Calculated properties

| crystal | theory | remark | total activation energy for diffusion along [1-10] [eV] | total activation energy for diffusion along [11-1] [eV] | activation energy in the easiest direction minus the bulk value [eV] | Ea,gb(min) − Ea,bulk + ΔE_seg [eV] |
|---|---|---|---|---|---|---|
| Cu diffusion along the fcc Rh Σ3[1-10](112) STGB | DFT-PBEsol | the same calculation in r2SCAN missed its lab check | 2.70 | 2.70 | -1.09 | -1.25 |